Computed values

Compound & Functional & Density [g/cm³] & Mean distance to the nearest neighbour [Å] & Lattice constant a [Å] & Lattice constant c [Å] & Mean distance from the Mg site to its 4 nearest neighbours [Å] & lab value \\
\hline
wurtzite MgTe & DFT-PBEsol & 3.775 & 2.788 & 4.562 & 7.413 & 2.789 & density = 3.85 g/cm³ (wurtzite), a = 4.53, c = 7.406 Å (wurtzite, 300 K) \\